DFT results

gaseous MgCp(tBu)⁻, doublet, anion of: (tert-butyl)(cyclopentadienyl)magnesium
functional: ωB97X-D3(BJ)
remark: the ion is at best metastable
zero-point energy correction: 5.513 eV

gaseous LaCp2(SiH3)⁺, doublet, rearranged, cation of: bis(cyclopentadienyl)(silyl)lanthanum
functional: ωB97X-D3(BJ)
zero-point energy correction: 5.250 eV

gaseous Y(NMe2)3⁻, doublet, anion of: tris(dimethylamido)yttrium
functional: ωB97X-D3(BJ)
zero-point energy correction: 6.557 eV

gaseous NbCl5(SMe2), name: pentachloro(dimethyl sulfide)niobium
functional: ωB97X-D3(BJ)
zero-point energy correction: 2.336 eV

gaseous ScEt2(NH2)⁻, doublet, rearranged, anion of: amidodiethylscandium
functional: ωB97X-D3(BJ)
zero-point energy correction: 4.037 eV

gaseous Ni(CO)3(CNMe)⁻, doublet, in loosely held pieces, anion of: tricarbonyl(methyl isocyanide)nickel
functional: ωB97X-D3(BJ)
zero-point energy correction: 1.876 eV

gaseous La(OAc)3⁻, doublet, anion of: tris(acetato)lanthanum
functional: ωB97X-D3(BJ)
remark: the ion is at best metastable
zero-point energy correction: 4.149 eV

gaseous BH(iPr)2, name: diisopropylborane
functional: ωB97X-D3(BJ)
zero-point energy correction: 5.460 eV

gaseous PdF(hfac), name: fluoro(hexafluoroacetylacetonato)palladium
functional: ωB97X-D3(BJ)
zero-point energy correction: 1.921 eV

gaseous VH(vinyl)3⁻, triplet, rearranged, anion of: hydridotrivinylvanadium
functional: ωB97X-D3(BJ)
zero-point energy correction: 3.465 eV

gaseous Mn(OH)(hfac), name: (hexafluoroacetylacetonato)(hydroxo)manganese
functional: ωB97X-D3(BJ)
zero-point energy correction: 2.181 eV